[r2SCAN+rVV10] CF adsorbed on bare NiAl(110), coverage 1.08 per nm², intact (remark: at best metastable, as a reacted form is lower in r2SCAN+rVV10): slab deformation energy = 0.37 eV, energy cost of distorting the adsorbate from its free geometry to its adsorbed geometry = 0.20 eV, interaction energy of adsorbate and substrate frozen in their adsorbed geometries = -4.78 eV, nonlocal dispersion component of E_ads = -0.15 eV, change in zero-point vibrational energy on adsorption = 0.08 eV, highest adsorbate harmonic frequency = 946 cm^-1
[r2SCAN] amorphous InGaZnO4 (cooled at 270 K/ps), Ga atom (bonded to 5 O; 3.06 Å from the defect) at an O vacancy holding two H (charge 0; as two H on metals; the missing O was bonded to 2 In, 1 Ga and 1 Zn; nearest metals Ga at 1.8 Å, In at 2.2 Å, In at 2.3 Å, Zn at 2.3 Å and In at 3.6 Å) (remark: not checked against measurements; a learned potential made the glass; with the core hole its sign may differ): Ga 1s BE shift (initial state only) vs. mean Ga BE of the defect-free film = -0.36 eV, Ga 1s binding energy shift in the initial-state approximation, relative to the same atom without the defect = -0.08 eV